crystal	space group	functional	cell volume per atom [Å3/atom]
Mg4Rh4PbSi3	I4mm, No. 107	r²SCAN	17.3